DFT results

- cubic Rh (metallic rhodium) in Fm-3m, one boron atom captured by a single vacancy: r2SCAN+rVV10 on rescaled r2SCAN geometries (remark: not checked against measurements) base-10 logarithm of the number of vacancies per host atom needed to bind half of the boron atoms at 100 °C -11.1, base-10 logarithm of the number of vacancies per host atom needed to bind half of the boron atoms at 400 °C -6.7, base-10 logarithm of the number of vacancies per host atom needed to bind half of the boron atoms at 800 °C -4.7
- an isolated pair of neutral Zr and I atoms, lowest electronic state found, spin-unrestricted: scalar-relativistic r2SCAN ⟨S²⟩ at 0.35 Å 3.76, ⟨S²⟩ at 0.4 Å 0.76, ⟨S²⟩ at 0.45 Å 0.76, ⟨S²⟩ at 0.5 Å 8.78, ⟨S²⟩ at 0.6 Å 0.76, ⟨S²⟩ at 0.7 Å 0.75
- an isolated pair of neutral Ni and I atoms, lowest electronic state found, positive if the I end is positive: scalar-relativistic r2SCAN permanent dipole moment (PDM) at R = 1.3 Å -0.94 D, permanent dipole moment (PDM) at R = 1.4 Å -1.39 D, permanent dipole moment (PDM) at R = 1.5 Å -1.68 D, permanent dipole moment (PDM) at R = 1.6 Å -1.90 D, permanent dipole moment (PDM) at R = 1.8 Å -2.33 D, permanent dipole moment (PDM) at R = 2 Å -2.82 D
- free pair of neutral manganese and molybdenum atoms, b = 0 trajectory on the lowest electronic state found, as a function of relative translational energy: scalar-relativistic Hartree-Fock (remark: not checked against measurements) distance of closest approach at 3000 eV 0.4124 Å
- low-density amorphous structure of InGaZnO4 at 5.24 grams per cubic centimetre, O atom (bonded to 2 In, 1 Ga and 1 Zn at 2.05 to 2.18 Å), quenched structure 6, no defects: r2SCAN with semicore states (remark: such values missed their lab check; a learned potential made the glass) ¹⁷O QCC (C_Q) -1.95 MHz
- amorphous SiO2 with a surface OH density of 4.1 nm⁻², band of the symmetric N-C stretch of CH3 bonded to N (mixed with the rock of CH3 bonded to N; one mode per cell) at the reacting site before the step O-H* + O-SiMe2(NMe2)* → (O)2SiMe2* + HNMe2 (earlier: SiMe2(NMe2)2 binds at O-H and loses NMe2 as HNMe2), slab model with a cell area of 1.5 nm²: rev-vdW-DF2 (remark: one small patch, and a learned potential made the glass) mean length of the bonds involved in the stretch 1.474 Å
- CH3CHCH2 adsorbed on Al/Ni-terminated NiAl(110): r2SCAN+rVV10//rev-vdW-DF2 (remark: the same calculation in rev-vdW-DF2 missed its lab check) binding energy to the surface (negative if bound) -0.55 eV, formation energy referenced to gas-phase CH4 and H2 2.61 eV
- h-boron nitride, Au_i center: DFT-HSE06 shortest Au–N separation, defect charge +1 2.10 Å, shortest Au–B separation, defect charge 0 2.12 Å, shortest Au–B separation, defect charge -1 2.03 Å
- CCN* → CN* + C* on Ni/Si-terminated NiSi(111): harmonic transition-state theory on optB88-vdW//rev-vdW-DF2 (remark: the same calculation in rev-vdW-DF2 missed its lab check on barriers) decadic logarithm of the forward rate coefficient in s⁻¹ at 200 °C -7.0, decadic logarithm of the forward rate coefficient in s⁻¹ at 300 °C -3.3, decadic logarithm of the forward rate coefficient in s⁻¹ at 400 °C -0.7
- wurtzite AlN with Lu on 16.7% of the cation sites, (0001) film at +1% biaxial strain, one quasi-random Al40Lu8N48 cell, uniform polarization reversal through the layered hexagonal structure: DFT-r2SCAN (remark: the same calculation in r2SCAN+rVV10 missed its lab check; real films switch at far lower fields) intrinsic coercive field from the maximum slope of the switching path, forward 28.7 MV/cm, intrinsic coercive field from max. dE/dP along the path, backward switching 28.7 MV/cm
- splitting of surface-bound Mo(NH2)(PF3) into surface-bound Mo(NH)(PF3) and one hydrogen adatom on the (001) face of beta-Mo2N terminated by molybdenum and nitrogen: rev-vdW-DF2 N-H bond length in the transition state (breaking bond) 1.32 Å, ν‡ (magnitude of the imaginary frequency, fixed slab) 1181 1/cm, net Bader charge on the adsorbate in the activated complex -0.96 e, E_ZPE(TS) − E_ZPE(IS) -0.21 eV
- amorphous In-Ga-Zn-O (In:Ga:Zn = 4:2:3), O atom (bonded to 1 In, 1 Ga and 1 Zn at 1.83 to 2.16 Å), quenched structure 3, no defects: DFT-r2SCAN (remark: such values missed their lab check; a learned potential made the glass) ¹⁷O QCC (C_Q) 2.85 MHz, EFG asymmetry parameter η 0.84
- orthorhombic TiAl2 in Cmmm, off-center Cl on the Al site, Al on Wyckoff site 2d, axes chosen so that a < b: r2SCAN + defect scattering theory (remark: not checked against measurements) Tr(Δρ0)/(3c) (c → 0) 35.6 μΩ cm per at.%, a-axis residual resistivity per atomic percent in the dilute limit 18.8 μΩ cm per at.%, specific residual resistivity along the b axis (dilute limit) 35.5 μΩ cm per at.%, specific residual resistivity along the c axis (dilute limit) 52.5 μΩ cm per at.%
- the gas-phase dissociative ionization e⁻ + SnH3Br → SnH3 + Br⁺ + 2 e⁻: ωB97M-V//ωB97X-D3(BJ) (remark: not checked against measurements) minimum energy thermochemically required for the reaction at 0 K 15.04 eV
- cubic Ta (elemental tantalum) in Im-3m, freestanding (100) thin film (t = 0.66 nm), thickness of 4 atomic planes: DFT-r2SCAN separation of atomic planes 1 and 2 from the top after relaxation 1.500 Å, separation of atomic planes 2 and 3 from the top after relaxation 1.662 Å, separation of atomic planes 3 and 4 from the top after relaxation 1.500 Å
- P42/nmc tetragonal Hf0.5Zr0.5O2 containing 12.5% tin on the metal sites, zero stress, one Hf14Zr14Sn4O64 special quasirandom structure (SQS): HSE06 on r2SCAN+rVV10 geometries (remark: not checked against measurements) calculated energy band gap (counting any defect levels) 5.54 eV
- In2O3 in the amorphous phase, O atom (bonded to 3 In; to 4 In without the defect; 1.71 Å from the defect) at an O vacancy (charge +2; the missing O was bonded to 3 In; nearest metals In at 2.1 Å, In at 2.1 Å, In at 2.3 Å, In at 3.5 Å and In at 3.6 Å): DFT-r2SCAN (remark: such values missed their lab check; a learned potential made the glass; includes a lasting rearrangement of the glass) ¹⁷O QCC (C_Q) 4.67 MHz, EFG asymmetry parameter η 0.82
- B4-type AlN with 16.7% of its cation sites occupied by La, columnar dopant ordering along the c axis, σ = 0, Al40La8N48 supercell: DFT (LDA) open-circuit LA velocity along c, vL^D 9.28 km/s
- reaction SiCl* + H* → HCl* + Si* on Si-terminated hexagonal MoSi2(10-11): rev-vdW-DF2 Si-Cl bond length in the transition state (breaking bond) 2.82 Å, r(Cl···H) of the newly forming bond in the transition structure 1.39 Å, ν‡ (magnitude of the imaginary frequency, fixed slab) 64 1/cm, net Bader charge on the adsorbate in the activated complex -0.02 e, E_ZPE(TS) − E_ZPE(IS) -0.04 eV
- adsorbate-free Cu (111) facet, C atom (bonded to 3 H and C; one of 3 alike) of intact adsorbed GaEt3, surface coverage 1.14 nm⁻²: r2SCAN+rVV10 shortest C–H bond length 1.09 Å, maximum C–H bond length 1.10 Å, bond length d(C-C) 1.52 Å, height above the topmost non-hydrogen atom of the adsorbate-free surface 3.1 Å
- a 6-atom Cu cluster on a free monolayer of MoS2, with one top S in 16 missing, unreacted with the surface: rev-vdW-DF2 (remark: the same calculation in r2SCAN+rVV10 missed its lab check; the flat form isn't level) energy of the heaped or upright form less the flat-lying form -1.11 eV
- BSG dielectric containing four boron atoms per 15 silicon atoms (represented by Si30B8O72), reaction B-O + H2O → B-OH + H-O of one molecule with one B-O bond, for cleavage of one typical 1.37 Å bond between the B under attack (bound to 3 O) and the departing O (bound to 1 B and 1 Si, bond angle 130°): rev-vdW-DF2 on r2SCAN+rVV10 geometries (remark: barely checked against measurements; the glass is a bond-switching model; probably about 0.2 eV too low, to judge by coupled cluster on molecules) transition-state energy relative to the gas-phase molecule and pristine glass 0.88 eV
- anatase TiO2 with 3 Sn for Ti in 8 formula units, one quasi-random cell, stress-free, space group P2, the ideal anatase cell's axes a ≤ b: r2SCAN+rVV10 (remark: this method missed its lab check) wavenumber of the soft transverse optical phonon polarised along a 115 1/cm, soft-mode frequency along the b axis 115 1/cm, ω_soft (E ∥ c) 302 1/cm, fraction of the a-axis ionic permittivity due to the soft mode 0.22, relative contribution of the soft mode to the lattice dielectric constant along b 0.22, soft-mode share of the c-axis lattice permittivity 0.30
- hexagonal Al2Ag3La in P6/mmm, r2SCAN-optimized geometry: LAK + Boltzmann transport with a constant mean free path (remark: the same calculation in r2SCAN missed its lab check) initial slope dρ_H/dB of the ordinary Hall resistivity for B ∥ a at 295 K (negative if electron-like) 1.34 ×10⁻¹⁰ m³/C, low-field ordinary Hall coeff. (295 K, B ∥ c, n-type negative) 3.49 ×10⁻¹⁰ m³/C, low-field ordinary Hall constant at 295 K, averaged over field directions (positive if hole-like) 2.06 ×10⁻¹⁰ m³/C
- P21/c Hf0.75Zr0.25O2, zero stress, one Hf24Zr8O64 special quasirandom structure (SQS): DFT-HSE06 (remark: not checked against measurements) average high-frequency dielectric constant ε∞ 4.33
- amorphous In-Ga-Zn-O (In:Ga:Zn = 1:1:4), O atom (bonded to 3 In and 1 Zn; 2.93 Å from the defect) at interstitial H (charge -1; as H on metal; nearest metals In at 1.8 Å, In at 2.0 Å, Zn at 3.0 Å, Zn at 3.0 Å and Zn at 3.2 Å): HSE06 on r2SCAN geometries (remark: such values missed their lab check; a learned potential made the glass; usually not the lowest form at this charge; includes a lasting rearrangement of the glass) ¹⁷O QCC (C_Q) -3.10 MHz
- an isolated pair of neutral Nb and Rh atoms, lowest electronic state found, relative to the separate atoms: scalar-relativistic ωB97M-V (remark: not checked against measurements) V(r = 0.3 Å) 10900.2 eV, V(r = 0.35 Å) 7455.0 eV, V(r = 0.4 Å) 5229.6 eV, V(r = 0.45 Å) 3674.6 eV, V(r = 0.5 Å) 2665.2 eV, V(r = 0.6 Å) 1512.3 eV
- gas-phase dissociation HfCl3(OMe) → HfCl2(OMe) + Cl: PBE0-D3(BJ)//ωB97X-D3(BJ) (remark: not checked against measurements) bond strength (BDE, 0 K) 5.24 eV
- sinoite (disilicon dinitride oxide), H_O center: r2SCAN with HSE06 band edges (remark: the carriers may be the host's own; such peaks were too low in GaN; this method missed its lab check on levels) luminescence peak if a centre of charge -1 captures a hole radiatively 1.80 eV
- cubic C (carbon) in Fd-3m, V_C–V_C, minimum-energy configuration at every charge state: DFT-HSE06 (remark: the spin is unsure) CTL (0/-1) referenced to the valence band edge, cell volume changed hydrostatically by -1.5% 2.337 eV, CTL (0/-1) referenced to the valence band edge, cell volume changed hydrostatically by +1.5% 2.348 eV, defect level (0/-1) above Ev with +2% biaxial strain in the (001) plane, in the energetically preferred orientation 2.227 eV, Fermi level above EV at which the stable charge state changes between 0 and -1, for the lowest-energy defect orientation at -1% strain under uniaxial stress along [110] 2.361 eV, Fermi level above EV at which the stable charge state changes between 0 and -1, for the lowest-energy defect orientation at +1% strain under uniaxial stress along [110] 2.333 eV
- gas-phase dissociative ionization e⁻ + FeCpCl → FeCl + Cp⁺ + 2 e⁻: r2SCAN-D4//ωB97X-D3(BJ) (remark: not checked against measurements; a ground state's spin is unsure) minimum energy thermochemically required for the reaction at 0 K 11.99 eV
- amorphous In-Ga-Zn oxide (In:Ga:Zn = 3:1:2), O atom (neighbours Zn at 1.96 Å (which has 4 O), Zn at 2.06 Å (4 O), In at 2.11 Å (6 O), In at 2.13 Å (5 O)), defect-free, quenched sample 4, 1 eV broadening, energy scale calibrated to ZnO's measured peak: LAK with a full core hole on r2SCAN geometries (remark: not checked against measurements; a learned potential made the glass) O K-edge absorption cross section at the 1st of 3 peaks 1.21 Mb, σ_abs at O K-edge peak 2 of 3 0.63 Mb, O K-edge absorption cross section at the 3rd of 3 peaks 0.47 Mb